Calculated properties

r2SCAN+rVV10 predicts that single K atom on freestanding monolayer 1H-WSe2 with a V_W defect (at the top of the penetration barrier) has a height above the sheet's mid-plane of 1.80 Å, a Bader charge of K of 0.75 e, a Hirshfeld moment of K of 0.00 μB, a net spin moment of 1 μB, a shortest K-Se distance of 2.70 Å and a deformation energy of the sheet of 2.45 eV.
ωB97M-V//ωB97X-D3(BJ) gives the gas-phase ligand exchange BBr3 + Al(CH3)3 → BBr2CH3 + Al(CH3)2Br (remark: not checked against measurements) an activation enthalpy at 298 K (from separated reactants, singlet path) of 0.7 kJ/mol.